{"formula": "V2CuGa", "sg": "P21/m", "case": "(001) surface, 8.3 Å film", "xc": "GGA-PBEsol", "vacuum work function [eV]": 5.06}
{"formula": "La2MnRh4Ge3", "sg": "P-4m2", "case": "neutral Rh vacancy (site 3 of 3), 30-atom cell, from the pure elements", "xc": "HSE", "remark": "not the ground state; doubtful: it includes the strain energy of another functional's geometry", "formation enthalpy [eV]": 1.70}
{"formula": "V2Sr2O7", "sg": "P-1, triclinic", "case": "neutral missing oxygen atom (site 1 of 7), 44-atom cell, chemical potentials of the pure elements", "xc": "GGA-PBEsol", "formation enthalpy [eV]": 4.48}
{"formula": "Au8SiGeO8", "sg": "P-4", "xc": "r²SCAN", "remark": "doubtful: two programs disagree under PBEsol", "θD^el [K]": 146.0}
{"formula": "RbCs3Te2Cl8Br4", "sg": "P-4m2, tetragonal", "xc": "r2SCAN+SOC", "volume [Å^3/atom]": 34.0}
{"formula": "MoPd3", "sg": "R-3m", "xc": "MS-B86bl", "theoretical energy band gap [eV]": 0.00}
{"formula": "L12 AlFe3", "xc": "r²SCAN", "volume [Å^3/atom]": 12.1}
{"formula": "In2Au2Ca(100)", "sg": "I4/mmm, tetragonal", "case": "slab thickness = 8.6 Å", "xc": "WC", "near-Fermi-level density of states (DOS, window half-width ≈ 0.2 eV) [states/eV per atom]": 0.607}
{"formula": "MnTiBa2Se6(10-10)", "sg": "P-3m1, trigonal", "case": "slab thickness = 6.0 Å", "xc": "HSE", "remark": "not the ground state", "vacuum work function [eV]": 4.12}
{"formula": "Ti2Te3(100)", "sg": "C2/m, monoclinic", "case": "slab thickness = 6.0 Å", "xc": "r²SCAN", "EA [eV]": 4.50}
{"formula": "AlSr2GeP", "sg": "P21/m, monoclinic", "xc": "r²SCAN", "hole effective mass (harmonic mean over directions) [mₑ]": 0.225, "G_VRH [GPa]": 22.92, "Young's modulus E in the Hill approximation [GPa]": 57.49, "Poisson's ratio (Voigt–Reuss–Hill average)": 0.254, "polycrystalline longitudinal sound velocity [km/s]": 4.439, "transverse elastic wave velocity in the polycrystal [km/s]": 2.549}
{"formula": "Pt2Ni3Al5", "sg": "P4/mmm", "xc": "r²SCAN", "volume [Å^3/atom]": 12.8}